Compound	Space group	Functional	Crystal cohesive energy [eV per atom]	lab value
NbAu2	P6/mmm, hexagonal	r2SCAN	4.56	-
CeRh3	Pm-3m	r2SCAN	5.73	-
CdI2-type CoBr2	-	r2SCAN	3.11	cohesive energy = 3.1 eV per atom
CeRhIn5	P4/mmm, tetragonal	r2SCAN+rVV10	3.91	-